Computed values

YTlCs2F6 (Fm-3m, no. 225) by r²SCAN => incompressibility 35 GPa